{"formula": "BaMgO2", "sg": "P4/mmm", "xc": "r2SCAN meta-GGA", "volume per atom [Å³/atom]": 16.7}